Si vacancy with added 3 H near the interface of nitrided SiO2 on 4H-SiC(11-20), d = 2.2 Å into 4H-SiC from interface 1 / HISS (remark: one site in one model; shallow levels aren't counted) / stable charge with the Fermi level at the VBM of 4H-SiC: 1 e / stable charge with the Fermi level at the CBM of 4H-SiC: -1 e